Calculated properties

* TiIrRhPt (Pmmm), +1.5% uniaxial strain along [100]: WC+SOC near-Fermi-level density of states (DOS, window half-width ≈ 0.2 eV) 0.543 states/eV per atom, ⟨v_F⟩ 4.823 10⁵ m/s
* NiO2F2 (P-1): evGW@r²SCAN computed smallest valence-to-conduction band gap at the same k-point 3.384 eV